Calculated properties

Q: What does revPBE+D3(BJ) give for Bi3SbS6 [R3m] (remark: doubtful: it includes the strain energy of another functional's geometry)?
A: The E_f is -0.5 eV/atom.